Calculated properties

We ran HSE06 hybrid DFT on the (010) surface of ScAgSnS3 (Cmcm) (13.7 Å film) and found that its calculated minimum direct band gap is 2.181 eV. When monoclinic LaYTa₂O₈ (C2) is calculated with MACE-MPA-0+D3(BJ) (machine-learned potential), the Voigt–Reuss–Hill shear modulus is 66.64 GPa, the aggregate Young's modulus Y (VRH) is 173.8 GPa, the Γ-point frequency of the computational cell's topmost phonon branch is 782.6 1/cm, the enthalpy of mixing ΔH_mix from the C2/c end members YTaO₄ and LaTaO₄ is 10.03 meV atom⁻¹, the ν (Hill average) is 0.304 and the longitudinal sound velocity vl (polycrystalline) is 5.580 km s⁻¹. We ran HSE06 hybrid DFT on monoclinic GaAl₄P₄As(010) surface (Cm) (7.8 Å slab) and found that its γ_surf is 0.91 J m-2. We ran PET-OMAD-S (machine-learned potential) on Ir4Sb4SeS3 (R3) and found that its bulk modulus is 144 GPa. We ran r²SCAN+D3(BJ)+SOC on cubic MgTiIrGa (F4̄3m) and found that its calculated energy band gap is 1.16 eV. When tetragonal Ti₄Fe₅Ga(101) surface (P4/mmm) (11.4 Å slab) is calculated with PET-OMat-S (machine-learned potential), the γ_surf is 2.58 J m-2. When orthorhombic SrAu₂SnS₄ (I222) is calculated with DFT (PBEsol), the calculated minimum direct band gap is 1.010 eV. When the (001) surface of Pd2NiTe4 (C2/m) (11.6 Å film) is calculated with HSE06 hybrid DFT (remark: doubtful: it includes the strain energy of another functional's geometry), the γ_surf is 0.65 J m-2. When monoclinic Hf₇ZrSi₂C₄ (Cm) is calculated with r2SCAN meta-GGA (remark: doubtful: two programs disagree under PBEsol), the c-axis lattice parameter is 11.56 Å. We ran r2SCAN meta-GGA on K_Ba (site 2 of 2) in trigonal Ba₃ZrFe₂O₉ (P3̄m1) (1/9 substitution) (remark: doubtful: the cells may differ in a second way, such as a distortion that only some of them made, so their differences needn't come from the stated change) and found that its substitution energy E_sub is 3.93 eV. We ran PBEsol+DMFT on Ni substituting for Pt (site 3 of 3) in Pt5Au (P4/mmm) (20% Ni) and found that its maximum long-time d-shell magnetic moment in the paramagnetic phase is 0.383 μB and its instantaneous d-shell moment (maximum over sites) is 1.067 μB. When orthorhombic Y₂IrNi(010) surface (Amm2) (5.8 Å slab) is calculated with r2SCAN meta-GGA, the electronic DOS in a window of about ±0.2 eV centered on the Fermi energy is 0.881 states/eV per atom. When tetragonal Mg₂CdZn₂Te₅(100) surface (I4̄m2) (6.7 Å slab) is calculated with r2SCAN meta-GGA, the E_vac − E_CBM is 3.49 eV. When Al_Sn× in tetragonal YAlSn₂ (P4/mmm) (32-atom cell, μi = μi(pure element)) is calculated with PET-OMAD-S (machine-learned potential), the defect formation enthalpy ΔHf is 0.16 eV. When Ti10Ga3As3 (P-62m) is calculated with r²SCAN-L, the electronic DOS in a window of about ±0.4 eV centered on the Fermi energy is 0.760 states/eV per atom. When Pd2CuAl3 (P-3m1) is calculated with DFT (PBEsol), the cell volume per atom is 13.7 Å^3/atom. When AgCu2PSe4 (I-42m) is calculated with N12-SX, the calculated minimum direct band gap is 1.269 eV. When F_N in rock-salt CrN (1/16 substitution) is calculated with r2SCAN meta-GGA (remark: not the ground state; doubtful), the substitution energy E_sub is -1.18 eV. We ran PET-MAD-S 1.6 (machine-learned potential) on monoclinic In₂Al₂PSb₃(010) surface (Cm) (6.6 Å slab) and found that its γ_surf is 0.60 J m-2. When tetragonal LaCoBC (P4/nmm) is calculated with PET-OMat-S (machine-learned potential), the cell volume per atom is 13.7 Å^3/atom. When the (110) surface of Mg2Rh (I4/mmm) (11.2 Å film) is calculated with HSE06 hybrid DFT (remark: doubtful), the electronic DOS in a window of about ±0.2 eV centered on the Fermi energy is 0.287 states/eV per atom. When Pd_Sn in diamond cubic Sn (1/32 substitution) is calculated with DFT-LDA (remark: doubtful: it includes the strain energy of another functional's geometry), the substitution energy E_sub is 0.65 eV. We ran HSE06 hybrid DFT on rhombohedral Na₃InCl₆ (R3̄) and found that its calculated largest energy gap near the Fermi level is 5.130 eV and its calculated energy separation between the highest filled and lowest empty states is 5.130 eV. When tetragonal WPt₉Cu₂ (P4/mmm) is calculated with r2SCAN meta-GGA, the cell parameter a is 3.898 Å and the c-axis lattice parameter is 11.61 Å.